Simulation summary

| Formula | Space group | Functional | Result |
|---|---|---|---|
| Ta₃₃Ni₇Si₈ | #97 | r²SCAN | modulus of rigidity 116 GPa; Young's modulus E 297 GPa |
| RhPbBi (110) | #69 | r²SCAN | γ_surf 0.3 J m-2 |